Computed values

MnPt2Zn8 intermetallic (Immm, No. 71) by r2SCAN meta-GGA (remark: not the ground state) → lattice parameter along the a axis 4.272 angstrom, unit-cell parameter b 7.119 angstrom, c-axis lattice parameter 10.53 angstrom, D_calc 10.05 g/cm³, mean nearest-neighbour distance 2.602 angstrom, shortest nearest-neighbor distance 2.587 angstrom
Sn2S2SeTe (Pm, No. 6), 2D sheet, 1-layer by HSE12 → computed electronic band gap 0.69 eV
PtNiPb2O6 (R3) by r2SCAN meta-GGA (remark: not the ground state) → N(E) within ~0.4 eV of EF 0.239 states/eV per atom, electron spin polarization in an energy window around EF -12.57 %, maximum local spin moment 1.633 μ_B
Sr2Ag3AlSn4 (C222), K substituting for Sr, 1 in 6 by SOGGA → N(E) within ~0.4 eV of EF 0.284 states/eV per atom
Si4C3Ge (Pmn21), neutral Si vacancy (next to 3 C and 1 Ge), 32-atom cell by r²SCAN+SOC → N(E) within ~0.4 eV of EF 0.098 states/eV per atom
Mg3Ir2RhIn3 intermetallic (P-62m, No. 189), (10-10) face, t_film = 6.6 Å by DFT (PBEsol) → γ_surf 1.45 J/m²
SrAuP (strontium gold phosphide) (P213, No. 198), (001) face, t_film = 6.5 Å by DFT (PBEsol) → γ_surf 0.80 J/m²
Hg2Zn3S4Se (Cm), (010) surface, 3.9 Å film by HSE06 hybrid DFT → CBM depth below vacuum 3.52 eV
Ba2HfTaO6 (Fm-3m) by DFT (PBEsol) (remark: doubtful) → N(E) within ~0.4 eV of EF 0.181 states/eV per atom
Pd3SbO8 (R-3m, No. 166), neutral O interstitial (O_i), 24-atom simulation cell by DFT (PBEsol) → N(E) within ~0.4 eV of EF 0.435 states/eV per atom
perovskite Ti3AlC, Sc-for-Ti substitution (Sc_Ti), sublattice concentration 1/24 by OFR2 (remark: doubtful: it includes the strain energy of another functional's geometry) → substitutional energy 0.23 eV
Pd2Sn (Pnma) by PET-MAD-S 1.6 (machine-learned potential) → average volume per atom 16.8 A^3/atom